DFT results

Compound  Symmetry  Theory  Result
C$_{12}$H$_{18}$N$_4$  P2$_1$/c  r2SCAN+rVV10  C44 6.7 GPa; C55 4.5 GPa; C66 8.7 GPa; C15 -0.1 GPa; C25 -3.4 GPa; C35 -0.5 GPa
Ir3 Ru3 V2  Pm  r2SCAN  R at λ = 450 nm 71 %; R at λ = 550 nm 66 %; R at λ = 633 nm 63 %; R at λ = 650 nm 63 %
Br1 Co1 O4 Tc1  P-1  r2SCAN+U+rVV10  energy above the hull (EAH) 30 meV atom⁻¹; theoretical density 4.37 g/cm3
Ag3 K1 S2  Fd-3m  r2SCAN  average electron effective mass 0.30 m_0